Computed values

orthorhombic NaSr₂ScSe₄ (space group Cmmm, orthorhombic) by r2SCAN meta-GGA => V/N 27.6 A^3/atom
Cs2WO4 (space group Fd-3m) by r2SCAN+rVV10 => bulk elastic modulus 39 GPa